r2SCAN run on coincidence interface of Rh(111) with TiN(001), commensurate 16:11 interface supercell, rotated 4.3°, TiN strained 2.4%/-0.8% (remark: an idealized interface) finished: lowest formation energy of an interfacial Rh vacancy (against bulk Rh) = 1.12 eV, lowest formation energy of an interfacial Rh interstitial (against bulk Rh) = 3.88 eV
RPBE run on single Cu adatom on Co(0001) with Au in a quarter of its top layer (remark: the same calculation in r2SCAN+rVV10 missed its lab check on metal adatoms; the added element's arrangement is assumed) finished: adsorption energy relative to the free atom (negative = bound) = -2.627 eV